Simulation summary

[DFT-PBEsol] LuCo₂Tl in Pmma, no. 51: G = 45 GPa, E = 118 GPa